Calculated properties

crystal & system & theory & remark & result \\
\hline
low-density a-InGaZnO$_4$ (ρ = 4.75 g/cm³) & In atom (bonded to 5 O; 2.74 Å from the defect) at interstitial H (charge -1; as a hydroxyl; nearest metals Ga at 2.4 Å, Zn at 2.7 Å, In at 2.7 Å, In at 2.9 Å and Ga at 2.9 Å) & DFT-r2SCAN & such values missed their lab check, which had only other elements; a learned potential made the glass; it may ionize in a larger cell; metals trap two of the electrons, and in HSE06 such forms are almost never as stable as charge +1 & C_Q (e²qQ/h) of ¹¹⁵In 295 MHz; η$_Q$ 0.18 \\
a-In–Ga–Zn–O with cation ratio In:Ga:Zn = 10:1:1 & In atom (bonded to 5 O; 2.86 Å from the defect) at interstitial H (charge +1; as a hydroxyl; nearest metals Zn at 2.4 Å, In at 2.6 Å, Ga at 2.6 Å, In at 2.7 Å and In at 2.8 Å) & LAK on r2SCAN geometries & such values missed their lab check, which had only other elements; a learned potential made the glass & C_Q (e²qQ/h) of ¹¹⁵In 236 MHz \\